{"formula": "lead hafnium sulfide (Pb2HfS4)", "sg": "#55", "xc": "GGA-PBEsol", "remark": "doubtful", "mean electron effective mass [electron masses]": 0.47}
{"formula": "As2O3", "sg": "R3m", "case": "-2% uniaxial strain along [1-100]", "xc": "SCAN+rVV10", "remark": "doubtful", "mean electron effective mass [electron masses]": 1.19}
{"formula": "Al3AsIn2P4", "sg": "#160", "case": "under biaxial strain of +1.6% in the (0001) plane", "xc": "GGA-PBEsol", "mean electron effective mass [electron masses]": 0.36}
{"formula": "Mg7PbS6Se2", "sg": "#156", "case": "lattice fixed to that of CdMg7S6Se2", "xc": "r²SCAN+rVV10", "mean electron effective mass [electron masses]": 1.23}
{"formula": "ZrTiPd2Si2", "sg": "R3m", "xc": "r²SCAN+rVV10", "mean electron effective mass [electron masses]": 0.94}
{"formula": "scandium oxide (ScO2)", "sg": "#12", "case": "under biaxial strain of +2.4% in the (001) plane", "xc": "GGA-PBEsol", "remark": "doubtful", "mean electron effective mass [electron masses]": 1.70}
{"formula": "AgCN", "sg": "#160", "case": "under biaxial strain of +1% in the (11-20) plane", "xc": "rev-vdW-DF2", "mean electron effective mass [electron masses]": 0.65}
{"formula": "C2HgN2", "sg": "I-42d", "case": "+4.5% shear strain between [110] and [001]", "xc": "HSE06+D3", "mean electron effective mass [electron masses]": 1.32}
{"formula": "cesium potassium rubidium oxide (Cs3KRb2O6)", "sg": "#44", "case": "+2.4% biaxial strain in (001), no Poisson relaxation", "xc": "N12", "mean electron effective mass [electron masses]": 0.69}
{"formula": "Ge4S7Sb2", "sg": "#166", "case": "under uniaxial strain of -3% in the [1-100] direction, other dimensions fixed", "xc": "r²SCAN+rVV10", "remark": "doubtful: the gap is so narrow that the bands may be inverted", "mean electron effective mass [electron masses]": 0.25}
{"formula": "C2N2O6S2", "sg": "#15", "xc": "DFT-LDA", "remark": "doubtful", "mean electron effective mass [electron masses]": 3.94}
{"formula": "AsBa4ITe2", "sg": "#139", "xc": "HSE", "mean electron effective mass [electron masses]": 0.36}
{"formula": "strontium vanadium nitride (Sr3VN3)", "sg": "#63", "xc": "GGA-PBEsol", "mean electron effective mass [electron masses]": 0.98}
{"formula": "cesium thallium chloride (Cs2TlCl5)", "sg": "#107", "case": "-1.5% strain applied along the [110] axis", "xc": "HLE16", "mean electron effective mass [electron masses]": 1.32}
{"formula": "barium tantalum sulfide (BaTa2S6)", "sg": "#12", "case": "under biaxial strain of +1% in the (100) plane", "xc": "GGA-PBEsol", "mean electron effective mass [electron masses]": 0.79}
{"formula": "C7H6N2", "sg": "#4", "case": "under an applied pressure of 2 GPa", "xc": "r²SCAN", "mean electron effective mass [electron masses]": 2.69}
{"formula": "Pb2STe", "sg": "#160", "case": "+1% biaxial strain in (0001), no Poisson relaxation", "xc": "r²SCAN", "remark": "doubtful", "mean electron effective mass [electron masses]": 0.19}
{"formula": "Be3SeTe5Zn3", "sg": "#156", "xc": "GGA-PBEsol", "mean electron effective mass [electron masses]": 0.18}
{"formula": "silver aluminum titanium selenide (AgAlTiSe4)", "sg": "#82", "xc": "HSE", "mean electron effective mass [electron masses]": 0.91}
{"formula": "Al2ZrO5", "sg": "Cmcm", "xc": "DFT-LDA", "mean electron effective mass [electron masses]": 1.49}
{"formula": "vanadium cobalt antimonide (V4Co5Sb5)", "sg": "#82", "xc": "GGA-PBEsol", "mean electron effective mass [electron masses]": 1.08}
{"formula": "Mo3S4Se2", "sg": "#8", "case": "under an applied pressure of 6 GPa", "xc": "r²SCAN+D3(BJ)", "remark": "doubtful", "mean electron effective mass [electron masses]": 0.56}
{"formula": "CoPSe4", "sg": "C2/m", "xc": "vdW-DF-C09", "remark": "doubtful", "mean electron effective mass [electron masses]": 3.28}
{"formula": "orthorhombic SeSn", "sg": "#62", "case": "+2.25% [100]/[001] shear strain", "xc": "rev-vdW-DF2", "mean electron effective mass [electron masses]": 0.16}